Simulation summary

orthorhombic CeRu₂B₂ (cerium ruthenium boride) (#70) / DFT (r2SCAN) / bulk resistivity times mean free path along the axis where the product is largest: 32.9 ×10⁻¹⁶ Ω m²
HfPt9Ga2 (P4/mmm) / DFT (r2SCAN) / distance between the nearest platinum and gallium atoms: 2.73 Å / closest Pt–Pt contact distance: 2.77 Å / distance between the nearest hafnium and platinum atoms: 2.79 Å
hexagonal LaCo₆Si₆ (lanthanum cobalt silicide) (#191) / DFT (r2SCAN) / mean Bader atomic volume of lanthanum: 16.9 Å^3 / mean Bader atomic volume of cobalt: 11.5 Å^3 / mean Bader atomic volume of silicon: 12.9 Å^3
monoclinic FeP₂O₇ (#12) / r2SCAN+U shifted to the HSE06 gap / calculated absorption edge offset above E_g: 0.07 eV / E_onset (direct absorption, α = 10/μm): 3.50 eV / direct absorption coefficient at 589 nm: 1.3 per μm / limiting efficiency of a 0.5-micrometre-thick solar cell based on the direct absorption spectrum: 19.7 %